monolayer of In₂SeTe₂ adopting the α-In₂Se₃ structure, layer sequence Te–In–Te–In–Se from top to bottom, the polar form is the one with its fourfold metal below, in a form with sixfold metals and the middle anion off-centre, on the polar form's lattice | r²SCAN+rVV10 (remark: not checked against measurements; rough, as the gap is nearly or fully closed) | energy relative to the polar phase: -1.87 meV per 5-atom cell